Simulation summary

Compound, Case, Functional, Remark, Slab HOMO energy vs. vacuum before the reaction step [eV], Vacuum-aligned LUMO level of the starting slab [eV], "E_HOMO − E_vac of the slab (after the step, any gaseous product desorbed) [eV]"
"Si(111), with one H on each top Si atom", "etch step (*Si)SiH2Cl + HCl(g) → *SiH + SiH2Cl2(g) (HCl breaking the last Si-Si back bond), 1.15 nm² cell", r2SCAN+rVV10, "its k-points omit Γ, so the gap may be too wide", -5.23, -3.80, -5.05